Calculated properties

HfTaTe4 in C2/m by r2SCAN+rVV10 → plasma frequency 3.60 eV, Fermi-surface rms average of vF 5.64 ×10⁵ m/s, ρ0 × λ 22.3 ×10⁻¹⁶ Ω m², minimum plasma energy ħω_p 1.40 eV, largest intraband plasma frequency 4.30 eV, figure of merit ρλ along the optimal transport axis 15.5 ×10⁻¹⁶ Ω m²
V2AlSb3 in No. 115 by r2SCAN → plasma frequency 1.24 eV, Fermi-surface rms average of vF 2.38 ×10⁵ m/s, ρ0 × λ 81.1 ×10⁻¹⁶ Ω m², minimum plasma energy ħω_p 1.13 eV, largest intraband plasma frequency 1.30 eV, figure of merit ρλ along the optimal transport axis 75.1 ×10⁻¹⁶ Ω m²
Ru4Ga3Al in No. 47 by r2SCAN → plasma frequency 6.80 eV, Fermi-surface rms average of vF 5.32 ×10⁵ m/s, ρ0 × λ 6.54 ×10⁻¹⁶ Ω m², minimum plasma energy ħω_p 6.14 eV, largest intraband plasma frequency 7.22 eV, figure of merit ρλ along the optimal transport axis 5.64 ×10⁻¹⁶ Ω m²
AgPt2S4 in No. 227 by r2SCAN → plasma frequency 3.10 eV, Fermi-surface rms average of vF 3.27 ×10⁵ m/s, ρ0 × λ 17.9 ×10⁻¹⁶ Ω m²
Ni3Zn4 in No. 176 by r2SCAN → plasma frequency 4.94 eV, Fermi-surface rms average of vF 4.82 ×10⁵ m/s, ρ0 × λ 10.1 ×10⁻¹⁶ Ω m², minimum plasma energy ħω_p 4.49 eV, largest intraband plasma frequency 5.74 eV, figure of merit ρλ along the optimal transport axis 8.04 ×10⁻¹⁶ Ω m²
AuTe2Cl in No. 63 by r2SCAN+rVV10 → plasma frequency 1.09 eV, Fermi-surface rms average of vF 4.49 ×10⁵ m/s, ρ0 × λ 219 ×10⁻¹⁶ Ω m², minimum plasma energy ħω_p 0.18 eV, largest intraband plasma frequency 1.60 eV, figure of merit ρλ along the optimal transport axis 127 ×10⁻¹⁶ Ω m²
YGa3 in No. 166 by r2SCAN → plasma frequency 4.12 eV, Fermi-surface rms average of vF 6.48 ×10⁵ m/s, ρ0 × λ 20.2 ×10⁻¹⁶ Ω m², minimum plasma energy ħω_p 3.55 eV, largest intraband plasma frequency 5.08 eV, figure of merit ρλ along the optimal transport axis 14.2 ×10⁻¹⁶ Ω m²
Rh8SbTe2 in No. 71 by r2SCAN → plasma frequency 3.14 eV, Fermi-surface rms average of vF 2.62 ×10⁵ m/s, ρ0 × λ 15.2 ×10⁻¹⁶ Ω m², minimum plasma energy ħω_p 2.85 eV, largest intraband plasma frequency 3.28 eV, figure of merit ρλ along the optimal transport axis 14.0 ×10⁻¹⁶ Ω m²
TiTaRh6 in No. 123 by r2SCAN → plasma frequency 5.84 eV, Fermi-surface rms average of vF 5.81 ×10⁵ m/s, ρ0 × λ 8.90 ×10⁻¹⁶ Ω m², minimum plasma energy ħω_p 5.79 eV, largest intraband plasma frequency 5.86 eV, figure of merit ρλ along the optimal transport axis 8.88 ×10⁻¹⁶ Ω m²
Ba2ZnGa3Ge4 in No. 115 by r2SCAN → plasma frequency 4.98 eV, Fermi-surface rms average of vF 9.60 ×10⁵ m/s, ρ0 × λ 21.5 ×10⁻¹⁶ Ω m², minimum plasma energy ħω_p 1.16 eV, largest intraband plasma frequency 6.04 eV, figure of merit ρλ along the optimal transport axis 15.0 ×10⁻¹⁶ Ω m²
Ti6Ir5Ge in No. 12 by r2SCAN → plasma frequency 2.24 eV, Fermi-surface rms average of vF 2.51 ×10⁵ m/s, ρ0 × λ 27.3 ×10⁻¹⁶ Ω m², minimum plasma energy ħω_p 1.78 eV, largest intraband plasma frequency 2.48 eV, figure of merit ρλ along the optimal transport axis 24.1 ×10⁻¹⁶ Ω m²
Ba3Sr3In2Ga in No. 189 by r2SCAN → plasma frequency 1.98 eV, Fermi-surface rms average of vF 3.68 ×10⁵ m/s, ρ0 × λ 51.4 ×10⁻¹⁶ Ω m², minimum plasma energy ħω_p 1.12 eV, largest intraband plasma frequency 3.04 eV, figure of merit ρλ along the optimal transport axis 24.9 ×10⁻¹⁶ Ω m²
Cr9Ru4 in R-3m by r2SCAN → plasma frequency 2.15 eV, Fermi-surface rms average of vF 1.44 ×10⁵ m/s, ρ0 × λ 17.5 ×10⁻¹⁶ Ω m², minimum plasma energy ħω_p 1.75 eV, largest intraband plasma frequency 2.32 eV, figure of merit ρλ along the optimal transport axis 15.2 ×10⁻¹⁶ Ω m²
Zr2V3Ni in R-3m by r2SCAN → plasma frequency 2.66 eV, Fermi-surface rms average of vF 2.10 ×10⁵ m/s, ρ0 × λ 15.8 ×10⁻¹⁶ Ω m², minimum plasma energy ħω_p 2.28 eV, largest intraband plasma frequency 2.83 eV, figure of merit ρλ along the optimal transport axis 14.2 ×10⁻¹⁶ Ω m²
Gd2YMg3AgAu2 in Amm2 by r2SCAN → plasma frequency 2.48 eV, Fermi-surface rms average of vF 2.81 ×10⁵ m/s, ρ0 × λ 25.0 ×10⁻¹⁶ Ω m², minimum plasma energy ħω_p 2.35 eV, largest intraband plasma frequency 2.65 eV, figure of merit ρλ along the optimal transport axis 21.4 ×10⁻¹⁶ Ω m²
Mg5FeRh6 in No. 71 by r2SCAN → plasma frequency 4.50 eV, Fermi-surface rms average of vF 4.85 ×10⁵ m/s, ρ0 × λ 12.6 ×10⁻¹⁶ Ω m², minimum plasma energy ħω_p 4.33 eV, largest intraband plasma frequency 4.75 eV, figure of merit ρλ along the optimal transport axis 11.1 ×10⁻¹⁶ Ω m²
LaY2Ni2 in No. 15 by r2SCAN → plasma frequency 2.38 eV, Fermi-surface rms average of vF 2.63 ×10⁵ m/s, ρ0 × λ 24.4 ×10⁻¹⁶ Ω m², minimum plasma energy ħω_p 2.05 eV, largest intraband plasma frequency 2.86 eV, figure of merit ρλ along the optimal transport axis 19.0 ×10⁻¹⁶ Ω m²
Y2Co in No. 62 by r2SCAN → plasma frequency 2.22 eV, Fermi-surface rms average of vF 2.03 ×10⁵ m/s, ρ0 × λ 21.8 ×10⁻¹⁶ Ω m², minimum plasma energy ħω_p 1.52 eV, largest intraband plasma frequency 3.02 eV, figure of merit ρλ along the optimal transport axis 12.8 ×10⁻¹⁶ Ω m²
TmNi4B in P6/mmm by r2SCAN → plasma frequency 3.72 eV, Fermi-surface rms average of vF 4.13 ×10⁵ m/s, ρ0 × λ 15.4 ×10⁻¹⁶ Ω m², minimum plasma energy ħω_p 2.89 eV, largest intraband plasma frequency 4.99 eV, figure of merit ρλ along the optimal transport axis 9.01 ×10⁻¹⁶ Ω m²
Mg2Rh4GaSn in No. 123 by r2SCAN → plasma frequency 4.56 eV, Fermi-surface rms average of vF 7.42 ×10⁵ m/s, ρ0 × λ 21.3 ×10⁻¹⁶ Ω m², minimum plasma energy ħω_p 4.47 eV, largest intraband plasma frequency 4.60 eV, figure of merit ρλ along the optimal transport axis 21.1 ×10⁻¹⁶ Ω m²
Y2Pd9Sb3 in No. 15 by r2SCAN → plasma frequency 2.87 eV, Fermi-surface rms average of vF 3.82 ×10⁵ m/s, ρ0 × λ 25.0 ×10⁻¹⁶ Ω m², minimum plasma energy ħω_p 2.33 eV, largest intraband plasma frequency 3.14 eV, figure of merit ρλ along the optimal transport axis 21.0 ×10⁻¹⁶ Ω m²
In2MoTeO8 in No. 65 by r2SCAN → plasma frequency 1.04 eV, Fermi-surface rms average of vF 3.76 ×10⁵ m/s, ρ0 × λ 193 ×10⁻¹⁶ Ω m², minimum plasma energy ħω_p 0.17 eV, largest intraband plasma frequency 1.77 eV, figure of merit ρλ along the optimal transport axis 69.6 ×10⁻¹⁶ Ω m²
Y3InTe in No. 11 by r2SCAN+rVV10 → plasma frequency 2.13 eV, Fermi-surface rms average of vF 3.06 ×10⁵ m/s, ρ0 × λ 35.1 ×10⁻¹⁶ Ω m², minimum plasma energy ħω_p 1.51 eV, largest intraband plasma frequency 2.53 eV, figure of merit ρλ along the optimal transport axis 24.8 ×10⁻¹⁶ Ω m²
NbV2Rh in No. 131 by r2SCAN → plasma frequency 3.61 eV, Fermi-surface rms average of vF 3.55 ×10⁵ m/s, ρ0 × λ 14.3 ×10⁻¹⁶ Ω m², minimum plasma energy ħω_p 3.54 eV, largest intraband plasma frequency 3.73 eV, figure of merit ρλ along the optimal transport axis 13.5 ×10⁻¹⁶ Ω m²
LaMg6In4 in No. 187 by r2SCAN → plasma frequency 3.52 eV, Fermi-surface rms average of vF 6.16 ×10⁵ m/s, ρ0 × λ 25.6 ×10⁻¹⁶ Ω m², minimum plasma energy ħω_p 3.46 eV, largest intraband plasma frequency 3.63 eV, figure of merit ρλ along the optimal transport axis 22.1 ×10⁻¹⁶ Ω m²
Mn3Ni12Zn in No. 123 by r2SCAN → plasma frequency 4.66 eV, Fermi-surface rms average of vF 4.37 ×10⁵ m/s, ρ0 × λ 11.8 ×10⁻¹⁶ Ω m², minimum plasma energy ħω_p 4.19 eV, largest intraband plasma frequency 4.88 eV, figure of merit ρλ along the optimal transport axis 10.4 ×10⁻¹⁶ Ω m²
Hf4CuAu in No. 123 by r2SCAN → plasma frequency 3.31 eV, Fermi-surface rms average of vF 3.95 ×10⁵ m/s, ρ0 × λ 20.7 ×10⁻¹⁶ Ω m², minimum plasma energy ħω_p 2.49 eV, largest intraband plasma frequency 3.65 eV, figure of merit ρλ along the optimal transport axis 16.7 ×10⁻¹⁶ Ω m²
Ta3CoGa2C in Fd-3m by r2SCAN → plasma frequency 2.32 eV, Fermi-surface rms average of vF 2.83 ×10⁵ m/s, ρ0 × λ 28.2 ×10⁻¹⁶ Ω m²
TiV8W3 in No. 156 by r2SCAN → plasma frequency 3.17 eV, Fermi-surface rms average of vF 3.21 ×10⁵ m/s, ρ0 × λ 16.3 ×10⁻¹⁶ Ω m², minimum plasma energy ħω_p 2.22 eV, largest intraband plasma frequency 3.56 eV, figure of merit ρλ along the optimal transport axis 13.2 ×10⁻¹⁶ Ω m²
LiAmSe2 in R-3m by r2SCAN → plasma frequency 2.13 eV, Fermi-surface rms average of vF 2.52 ×10⁵ m/s, ρ0 × λ 29.1 ×10⁻¹⁶ Ω m², minimum plasma energy ħω_p 1.47 eV, largest intraband plasma frequency 2.39 eV, figure of merit ρλ along the optimal transport axis 24.2 ×10⁻¹⁶ Ω m²
YMnSi in No. 129 by r2SCAN → plasma frequency 0.91 eV, Fermi-surface rms average of vF 1.30 ×10⁵ m/s, ρ0 × λ 83.0 ×10⁻¹⁶ Ω m², minimum plasma energy ħω_p 0.83 eV, largest intraband plasma frequency 1.05 eV, figure of merit ρλ along the optimal transport axis 64.2 ×10⁻¹⁶ Ω m²
PdCu2Zn3 in No. 123 by r2SCAN → plasma frequency 8.03 eV, Fermi-surface rms average of vF 10.6 ×10⁵ m/s, ρ0 × λ 8.42 ×10⁻¹⁶ Ω m², minimum plasma energy ħω_p 7.51 eV, largest intraband plasma frequency 8.27 eV, figure of merit ρλ along the optimal transport axis 7.78 ×10⁻¹⁶ Ω m²